Simulation summary

amorphous oxide with a metal composition of In:Ga:Zn = 4:2:3, O atom (bonded to 1 In, 2 Ga and 1 Zn; 3.48 Å from the defect) at an O vacancy (charge 0; the missing O was bonded to 3 In; nearest metals In at 1.6 Å, In at 2.0 Å, In at 2.2 Å, Ga at 3.0 Å and Zn at 3.2 Å) | LAK on r2SCAN geometries (remark: such values missed their lab check; a learned potential made the glass) | C_Q(¹⁷O) -1.38 MHz
amorphous oxide of Ga and Zn in the atomic ratio 1:1, O atom (bonded to 2 Ga and 1 Zn; 3.06 Å from the defect) at an O vacancy holding one H (charge -1; as H on metal; the missing O was bonded to 1 Ga and 3 Zn; nearest metals Ga at 1.5 Å, Zn at 1.7 Å, Zn at 1.8 Å, Zn at 2.0 Å and Ga at 3.3 Å) | r2SCAN (remark: such values missed their lab check; a learned potential made the glass; metals trap two of the electrons, and in HSE06 such forms are almost never as stable as charge +1) | C_Q(¹⁷O) 5.18 MHz | quadrupolar asymmetry 0.86
amorphous oxide of Ga and Zn in the atomic ratio 1:2, O atom (bonded to 1 Ga and 3 Zn; 2.83 Å from the defect) at an O vacancy holding one H (charge -1; as H on metal; the missing O was bonded to 1 Ga and 3 Zn; nearest metals Zn at 1.5 Å, Zn at 1.6 Å, Zn at 1.8 Å, Zn at 2.0 Å and Zn at 3.3 Å) | HSE06 on r2SCAN geometries (remark: such values missed their lab check; a learned potential made the glass; metals trap two of the electrons, and in HSE06 such forms are almost never as stable as charge +1) | C_Q(¹⁷O) -1.78 MHz
InGaZnO4 (amorphous), O atom (bonded to 1 In, 2 Ga and 1 Zn; 3.75 Å from the defect) at an O vacancy (charge +2; the missing O was bonded to 1 In, 1 Ga and 1 Zn; nearest metals In at 2.1 Å, Zn at 2.2 Å, Ga at 2.4 Å, Zn at 2.9 Å and Zn at 3.0 Å) | HSE06 on r2SCAN geometries (remark: such values missed their lab check; a learned potential made the glass) | C_Q(¹⁷O) -4.47 MHz
amorphous oxide with a metal composition of In:Ga:Zn = 3:1:2, O atom (bonded to 1 In, 1 Ga and 1 Zn at 1.82 to 2.05 Å), defect-free quenched configuration #5 | r2SCAN (remark: such values missed their lab check; a learned potential made the glass) | C_Q(¹⁷O) 5.50 MHz | quadrupolar asymmetry 0.47
In2O3 (amorphous), O atom (bonded to 3 In at 2.04 to 2.21 Å), defect-free quenched configuration #4 | LAK on r2SCAN geometries (remark: such values missed their lab check; a learned potential made the glass) | C_Q(¹⁷O) -4.05 MHz
amorphous oxide of In and Ga in the atomic ratio 1:2, O atom (bonded to 1 In and 2 Ga; 3.09 Å from the defect) at an O vacancy (charge 0; the missing O was bonded to 2 In and 2 Ga; nearest metals Ga at 1.5 Å, In at 1.9 Å, In at 2.3 Å, Ga at 2.5 Å and Ga at 3.4 Å) | LAK on r2SCAN geometries (remark: such values missed their lab check; a learned potential made the glass) | C_Q(¹⁷O) 4.21 MHz
amorphous In-Ga-Zn oxide (In:Ga:Zn = 1:3:2), O atom (bonded to 2 Ga and 1 Zn at 1.85 to 2.01 Å), defect-free, quenched sample 5 | r2SCAN (remark: such values missed their lab check; a learned potential made the glass) | C_Q(¹⁷O) 3.98 MHz | quadrupolar asymmetry 0.58